Computed values

According to transition-state theory on rev-vdW-DF2//r²SCAN+rVV10, (1-ethyl-1,4-cyclohexadiene)(ethylbenzene)ruthenium adsorbed on a full inhibitor layer of bis(dimethylamino)dimethylsilane (bound by SiMe2(NMe2)2 + H* → SiC4H12N* + C2H7N; 2.1 per nm²) on a-SiO2 with an OH site density of 4.1 sites/nm² (1.45 nm² cell, gas at 10 Pa) (remark: not checked against measurements; one patch of a glass that a learned potential made; the slab has a lower form; with estimated vibrations) has a log10 of the equilibrium fractional coverage of the molecular (non-dissociated) precursor state at 250 °C, ignoring its reactions of -8.5.
At the LAK + Boltzmann transport with a constant mean free path level, LiSn [P2/m, no. 10] (r2SCAN structure, axes b < a < c) (remark: not checked against measurements) shows an orbital contribution to the transverse MR ratio (3-axis avg., B·λ = 100 T·nm) of 2.9 %, an orbital contribution to the transverse MR ratio (3-axis avg., B·λ = 1000 T·nm) of 55 %, an orbital LMR at B × MFP = 100 T nm (mean of three axes) of 1.5 % and an orbital LMR at B × MFP = 1000 T nm (mean of three axes) of 29 %.
At the RPBE//rev-vdW-DF2 level, the reaction CH3C(N)NC(CH2)CHO* → CH3C(N)NC(CH2)CO* + H* on Cu(111) (remark: not checked against measurements) shows a ΔrE for separately adsorbed species of 0.49 eV.
At the HSE06 on r²SCAN geometries level, a Zn atom (bonded to 5 O; 2.40 Å from the defect) at interstitial H (charge +1; as a hydroxyl; nearest metals Zn at 2.2 Å, Zn at 2.4 Å, Zn at 2.4 Å, Ga at 2.6 Å and Zn at 2.8 Å) in amorphous oxide with a metal composition of In:Ga:Zn = 1:3:6 (remark: such values missed their lab check; a learned potential made the glass; includes a lasting rearrangement of the glass) shows a C_Q(⁶⁷Zn) of 22.0 MHz.
According to ωB97M-V//ωB97X-D3(BJ), dissociative electron capture by gaseous SeOF to give SeO + F⁻ (remark: not checked against measurements) has a thermochemical onset at 0 K of 0.08 eV.
At the r²SCAN on r²SCAN+rVV10 geometries level, a C atom (in C6H5S; bonded to H and 2 C, and to Ru of the surface; C-C 1.44 Å, C-surface Ru 2.18 Å; one of 2 alike) of reacted PhSH (split into C6H5S (on Ru) and H (on Ru)) on clean (0001) surface of ruthenium (coverage 0.99 per nm²) (remark: other products may be lower) shows a Bader atomic charge q(C) in the electronic ground state of -0.14 e, a Bader atomic charge q(C) in the core-hole final state, hole charge counted of -1.23 e, a Bader electrons gained by the adsorbate upon core-hole creation (overestimates the charge transfer) of 0.87 and a spread of the C 1s initial-state shifts across like atoms (highest minus lowest) of 0.06 eV.
At the r²SCAN + T-matrix and Boltzmann transport level, a S-for-C substitution in 4H-silicon carbide (4H polytype, hexagonal (h) C site, charge +2, no free-carrier scattering, 1e20 defects/cm³) (remark: this method missed its lab check on dopants that give free carriers; the defect's scattering is probably a little low) shows a mean defect scattering rate of 2 THz phonons of 0.068 ns⁻¹, a mean defect scattering rate of 3 THz phonons of 0.38 ns⁻¹, a mean defect scattering rate of 4 THz phonons of 1.4 ns⁻¹, a mean defect scattering rate of 6 THz phonons of 19 ns⁻¹, a mean defect scattering rate of 8 THz phonons of 140 ns⁻¹ and a mean defect scattering rate of 12 THz phonons of 62 ns⁻¹.
According to r²SCAN on r²SCAN+rVV10 geometries, the reaction Si-CH3 + NH3 → Si-NH2 + CH4 of one molecule with one Si-CH3 bond in OSG network (SiCOH) of composition Si30C10O55H30 with a third as many CH3 groups as silicon atoms (at one 1.83 Å bond picked for a low transition state, with the attacked Si bonded to 3 O and 1 C, and the leaving C to 3 H and 1 Si at angles of 110°, 111° and 112° to the bond) (remark: barely checked against measurements; the glass is a bond-switching model; probably about 0.2 eV too low, to judge by coupled cluster on molecules) has a saddle-point energy (isolated molecule + pristine glass taken as zero) of 2.12 eV and an activation energy relative to the molecule's lowest-energy state next to the bond of 1.83 eV.